Calculated properties

Sc2GaN3 (space group P-3m1) (+1% biaxial strain in the (0001) plane, other dimensions held) was studied in DFT-PBEsol (remark: without LO-TO splitting), where its ω$_{max}$(Γ) equals 633 cm⁻¹.
Within DFT-PBE, ordered Al$_{0.75}$In$_{0.25}$ (space group Pm$\bar{3}$m, No. 221) ((111) in-plane biaxial strain of -1.5%) (remark: without LO-TO splitting) is found to have an ω$_{max}$(Γ) of 248 cm⁻¹.